DFT results

Formula	Case	Method	Remark	Gibbs energy of the Si–O bond-forming transition state TS4 referenced to infinitely separated reactants at 25 °C [kJ/mol]	Free energy of the adduct INT4 relative to the isolated reactants at 25 °C [kJ/mol]	Gibbs energy of the fifth transition state relative to the separated reactants (Si-Si breaks, 25 °C) [kJ/mol]	Gibbs energy of the fifth intermediate relative to the separated reactants (with the bond broken and a new group on the center, 25 °C) [kJ/mol]	Gibbs energy of the sixth transition state relative to the separated reactants, H transfer, 25 °C [kJ/mol]	Gibbs free energy of the product complex relative to the separated reactants at 25 °C [kJ/mol]
reaction SiF₃-SiH₃ + NH₂O⁻ (Si-Si cleavage, aqueous, Si cluster model)	microsolvated by 3 extra waters, 1 mol/L etchant, associative route	ωB97M-V/SMD//B3LYP-D4	this method missed its lab check	-49.4	-64.8	-38.6	-60.5	-58.4	-178.7